Crystal  Case  Theory  Remark  Result
bare TiN(100)  GaCl3 adsorbed on a full inhibitor layer of butanethiol (bound by BuSH → C4H9S* + ½ H2; 5.6 per nm²), less one molecule per cell,, 1.78 nm² cell  transition-state theory on r2SCAN+rVV10  not checked against measurements; the reference layer relaxed to a lower form; with estimated vibrations  k_B T² d ln k_des/dT for molecular desorption at 250 °C 0.41 eV; log10 of the prefactor of molecular desorption in s⁻¹ at 250 °C 16.2; lg(k_des/s⁻¹), molecular desorption, T = 150 °C 11.3; lg(k_des/s⁻¹), molecular desorption, T = 250 °C 12.3; lg(k_des/s⁻¹), molecular desorption, T = 350 °C 12.9
a-HfO2 with an OH site density of 6.7 sites/nm²  reaction Hf(NO3)4 → Hf(NO3)3* + NO3* at a full inhibitor layer of (dimethylamino)trimethylsilane (bound by SiMe3(NMe2) + H* → SiC3H9* + C2H7N; 2.5 per nm²), 1.19 nm² cell, gas at 10 Pa  transition-state theory on HSE06-D3(BJ)//r2SCAN+rVV10  not checked against measurements; from a constrained structure, not a true saddle; one patch of a glass that a learned potential made; the top may be a constrained point on the way into the layer; the top of the way in, as none of the reaction's own was located; with estimated vibrations  Arrhenius activation energy E_a with the adsorbed state as initial state, T = 250 °C 0.68 eV; log10 k_fwd (k_fwd in s⁻¹, adsorbed reactant) at 250 °C 3.5; log10(k_rev/s⁻¹) at 250 °C 4.7; log10 of the site-normalised forward rate (s⁻¹) at 250 °C, reverse step neglected -4.5
clean (0001) surface of ruthenium  bis(ethylcyclopentadienyl)ruthenium adsorbed on a full inhibitor layer of butylsilane (bound by SiH3(nBu) → SiC4H10* + H2; 6.3 per nm²), less one molecule per cell,, 1.57 nm² cell  transition-state theory on rev-vdW-DF2//r2SCAN+rVV10  not checked against measurements; the reference layer relaxed to a lower form; with estimated vibrations  lg(k_des/s⁻¹), molecular desorption, T = 150 °C 12.5
clean (110) surface of tungsten  reaction MoOF4 → MoF4* + O* at a full inhibitor layer of butanethiol (bound by BuSH → C4H9S* + ½ H2; 6.1 per nm²), less one molecule per cell,, 1.48 nm² cell  rev-vdW-DF2//r2SCAN+rVV10  not checked against measurements; the reference layer relaxed to a lower form  ΔE_r for forming the adsorbed products from the non-interacting reactants -3.25 eV
clean (111) surface of copper  reaction HfCl4 → HfCl3* + Cl* at a full inhibitor layer of butylamine (bound by BuNH2 → C4H10N* + ½ H2; 6.1 per nm²), 1.48 nm² cell  rev-vdW-DF2//r2SCAN+rVV10  not checked against measurements; an inhibitor lifts off the surface, over an unknown barrier; from a constrained structure, not a true saddle; includes a rearrangement of the surface; the inhibitors move aside, over an unknown barrier; the top may be a constrained point on the way into the layer  apparent barrier (transition state vs. separated reactants) 0.69 eV; transition-state destabilization by the inhibitor (positive if raised), inhibited minus uninhibited surface at their respective best sites 1.33 eV
a-SiO2 with an OH site density of 4.1 sites/nm²  dicarbonyl(methylcyclopentadienyl)(nitrosyl)molybdenum adsorbed on a full inhibitor layer of acetic acid (bound by AcOH + OH* → C2H3O2* + H2O; 3.4 per nm²), less one molecule per cell,, 1.45 nm² cell, gas at 10 Pa  transition-state theory on ωB97M-V//r2SCAN+rVV10  not checked against measurements; one patch of a glass that a learned potential made; the slab has a lower form; with estimated vibrations  common logarithm of the fraction of sites occupied by the intact molecule at equilibrium at 250 °C, disregarding reactions -6.5
disordered RuO2 layer on Ru(0001), with 3.8 OH per nm² (a model of ruthenium's native oxide), carrying the product of O-H* + Ru(tmm)(CO)3 → O-Ru(CO)3(tmm·H)*  H2 adsorbed, 1.57 nm² cell, gas at 10 Pa  transition-state theory on rev-vdW-DF2//r2SCAN+rVV10  not checked against measurements; its electronic state is in doubt; one patch of a glass that a learned potential made; the reference surface relaxed to a lower form  common logarithm of the fraction of sites occupied by the intact molecule at equilibrium at 250 °C, disregarding reactions -8.3